When a F(O) center in rutile (titanium(IV) oxide) is calculated with HSE (remark: further charges may be stable), the free-to-bound emission linewidth at room temperature (hole capture in charge state 0) is 0.68 eV.
We ran r²SCAN on Fe2VSe4(20-1) surface in #12 (terminated by Se over Se and Fe) and found that its on-site magnetic moment μ of the outermost Fe atoms is 3.20 μB and its on-site magnetic moment μ of the outermost V atoms is 1.91 μB.
We ran r²SCAN on electron self-trapping in TiFeIrAl in #216 (remark: no self-trapped carrier was found) and found that its energy gain of the trapped state over the delocalized state is 0.00 eV.
We ran HSE on a N(O) center in HP-clinoenstatite magnesium metasilicate (8f lattice site located at 0.15, 0.44, 0.58) (remark: further charges may be stable) and found that its (0/-) CTL above the VBM is 2.46 eV and its (0/-) CTL below the CBM is 4.17 eV.
When MnAsSe4 in #12 is calculated with r2SCAN+rVV10, the monolayer total magnetic moment is 2.4 μB per formula unit, the monolayer thickness excluding van der Waals radii is 2.95 Å, the lattice strain on going from bulk to free-standing monolayer is -0.5 %, the center-to-center distance between adjacent layers in the bulk is 5.94 Å and the shortest interlayer contact is 3.62 Å.
When Sr2Rh4GaSb3(100) surface in #115 (terminated by SrRh2Sb2 over SrRh2GaSb) is calculated with r²SCAN, the work function is 3.90 eV.
We ran r²SCAN on caesium dinitramide(110) surface in #29 (terminated by Cs over O and Cs, from the bulk band edges) and found that its VBM depth below vacuum is 6.27 eV.
When a S(Cl) center in CdCON2H4Cl2 in #2 (chemical potentials from equilibrium with the compound's decomposition products, position 2i, (x, y, z) = (0.19, 0.69, 0.99)) is calculated with r2SCAN+rVV10 with HSE06 band edges, the charge-state +1 formation energy (E_F at the VB maximum) is 1.28 eV, the charge-state 0 formation energy (E_F at the VB maximum) is 1.81 eV and the charge-state -1 formation energy (E_F at the VB maximum) is 3.46 eV.
We ran HSE on a N(O) center in ferroelectric orthorhombic hafnium dioxide (4a position with (x, y, z) = (0.13, 0.43, 0.36)) (remark: further charges may be stable) and found that its full width at half maximum of the emission band at room temperature for electron capture at charge 0 is 0.69 eV.
We ran r2SCAN+rVV10 with HSE06 band edges on a N(Ge) center in Ga4GeSb2Te in #121 (defect formation energy minimized over growth conditions) and found that its charge-state +1 formation energy (E_F at the VB maximum) is 2.14 eV, its charge-state 0 formation energy (E_F at the VB maximum) is 2.86 eV and its charge-state -3 formation energy (E_F at the VB maximum) is 6.17 eV.
We ran HSE on Be interstitial migration in trisilicon tetranitride (β-phase, q=+2) (remark: this method missed its lab check) and found that its diffusion barrier along [0 0 1] is 0.42 eV.
We ran HSE on O on N's site next to Ti on Al's site in wurtzite AlN in P63mc and found that its association energy (Fermi energy at the valence band edge, energy cost of separating the pair) is -0.76 eV, its association energy (Fermi energy at mid-gap, energy cost of separating the pair) is -0.46 eV, its association energy (Fermi energy at the conduction band edge, energy cost of separating the pair) is 0.61 eV and its association energy (neutral defects, energy cost of separating the pair) is 1.57 eV.